First-principles data

Ba1 Si1 Zn1(10-11) in P6_3/mmc, top layer Ba, then Zn
functional: DFT (r2SCAN)
E_vac − E_F: 2.03 eV

As6 Ge6 Na1(10-1) in C2/m, top layer As (out of GeAs), then As, Ge, Ge, Ge (out of GeAs) and As
functional: DFT (r2SCAN)
E_vac − E_F: 4.68 eV

Sn3 Yb1(110) in Pm-3m, top layer half a layer of Sn, then YbSn
functional: DFT (r2SCAN)
E_vac − E_F: 3.87 eV

C1 O2 Ti3(010) in Fddd, top layer Ti, then TiCO2
functional: DFT (r2SCAN)
E_vac − E_F: 2.50 eV

Sc4Ni2IrCu in R-3m, (10-11) surface, ending in Cu over Sc
functional: DFT (r2SCAN)
E_vac − E_F: 3.53 eV

C3 Hf2 Ti2(100) in C2/m, top layer Hf, then Ti
functional: DFT (r2SCAN)
E_vac − E_F: 4.66 eV

Al3 C5 Zr3(10-11) in P6_3/mmc, top layer C, then Zr
functional: DFT (r2SCAN)
E_vac − E_F: 3.70 eV

LiB6C in Amm2, (011) surface, ending in B over 2 B and Li
functional: DFT (r2SCAN)
E_vac − E_F: 4.40 eV

Ca1 Ni1 Sn2(001) in Cmcm, top layer Sn, then CaNi
functional: DFT (r2SCAN)
E_vac − E_F: 4.15 eV

HfTe3 in P21/m, (100) surface, ending in Te over Te and Hf
functional: r2SCAN+rVV10
E_vac − E_F: 4.66 eV

NbRh in P2/m, (10-1) surface, ending in half a plane of Nb over Rh
functional: DFT (r2SCAN)
E_vac − E_F: 4.39 eV

Zr5Ge3N in P63/mcm, (0001) surface, ending in Zr2N over Zr3Ge3
functional: DFT (r2SCAN)
E_vac − E_F: 2.57 eV

Co6 Mg1 P4(10-10) in P-6m2, top layer Mg, then 2 Co
functional: DFT (r2SCAN)
E_vac − E_F: 3.77 eV

Hf2 S3(30-1) in Cc, top layer 0.5 S (out of Hf2 S3), then Hf2 S3
functional: DFT (r2SCAN)
E_vac − E_F: 4.62 eV

Mn3 Pd5(001) in Cmmm, top layer Mn2Pd2, then MnPd3
functional: DFT (r2SCAN)
E_vac − E_F: 4.39 eV

Ca1 Co2 Ge2(001) in I4/mmm, top layer half a layer of Ca, then Ge
functional: DFT (r2SCAN)
E_vac − E_F: 1.92 eV